Simulation summary

When BaCePt2As2 (P-3m1, No. 164) is calculated with r2SCAN meta-GGA, the electrons per atom (filled shells, Ce 4f) is 1.2 and the band centre from the Fermi level (filled shells, Ce 4f) is -0.33 eV.
We ran r2SCAN+U+rVV10 on Mn(CO3)(O2) (P1, No. 1) and found that its electrons per atom (filled shells, Mn 3d) is 5.1, its band centre from the valence band top (filled shells, Mn 3d) is -2.88 eV, its electrons per atom (filled shells, C 2p) is 1.4, its band centre from the valence band top (filled shells, C 2p) is -7.01 eV, its electrons per atom (filled shells, O 2p) is 4.4 and its band centre from the valence band top (filled shells, O 2p) is -4.87 eV.